Calculated properties

## SnIn₃K₃S₈ (R3̄m)
r²SCAN with spin–orbit coupling results
valence-band spin splitting: 0.00 meV
linear spin-splitting coefficient for holes: 0.00 eV Å
CB spin splitting: 0.00 meV
linear spin-splitting coefficient of the conduction band: 0.00 eV Å

## PdLi₂TeO₆ (Pnn2)
r²SCAN with spin–orbit coupling results
valence-band spin splitting: 7 meV
linear spin-splitting coefficient for holes: 0.06 eV Å
CB spin splitting: 6 meV